Task: estimate the LDA result for rhombohedral germanium monosulfide (GeS) (R3m) (-1.5% (0001) biaxial strain).
Answer: E(ε) − E(0) 3.445 meV/atom and average in-plane stress (tensile positive) -1.913 GPa

Task: estimate the PBE result for trigonal Pd5Hg (P3m1) ((11-20) plane strained biaxially by +1%, remaining dimensions unchanged).
Answer: E(ε) − E(0) 3.248 meV/atom and average in-plane stress (tensile positive) 3.026 GPa